First-principles data

clean α-Al$_{2}$O$_{3}$(0001) surface, etch step *Al + *OH + HCl(g) → *Al-Cl + H2O(g) (HCl turning OH into H2O; once the site has reacted with 1 HCl), periodic surface cell, 1.37 nm² in area by rev-vdW-DF2//r2SCAN+rVV10 (remark: not checked against measurements) => adsorption energy before reaction (negative if bound) -0.83 eV, reaction energy (from the separated reactants to the separated products) 0.44 eV, reaction energy (from the separated reactants to the adsorbed products, before desorption) -0.95 eV, desorption energy of the gaseous product 1.39 eV
OH-covered amorphous SiO$_{2}$ (4.1 nm⁻²), etch step (*O)3Si(OH) + HF(g) → (*O)3SiF + H2O(g) (HF replacing OH), Si site, starting Si-O bonds (Å): 1.59, 1.61, 1.64, 1.65, cell 1.45 nm² by ωB97M-V//r2SCAN+rVV10 (remark: not checked against measurements; one patch of a glass that a learned potential made; one site of one small amorphous model; the surface is metastable, as it has a lower form) => adsorption energy before reaction (negative if bound) -0.62 eV, reaction energy (from the separated reactants to the separated products) -0.17 eV, reaction energy (from the separated reactants to the separated products, at the best site found) -0.29 eV, reaction energy (from the separated reactants to the adsorbed products, before desorption) -0.81 eV, desorption energy of the gaseous product 0.64 eV